First-principles data

Crystal & Space group & Theory & Remark & ΔH$_f$ [eV atom⁻¹] \\
\hline
trigonal Pb$_7$GaSn & P312 & HSE & doubtful: it includes the strain energy of another functional's geometry & 0.05 \\